{"compound": "m-HfO2", "system": "F_O–Ba_Hf", "method": "HSE06 hybrid DFT", "metastable trap level E_t − E_v (-/0) [eV]": 1.33, "metastable trap depth E_c − E_t (-/0) [eV]": 4.36, "metastable trap level E_t − E_v (3-/2-) [eV]": 5.51, "metastable trap depth E_c − E_t (3-/2-) [eV]": 0.18}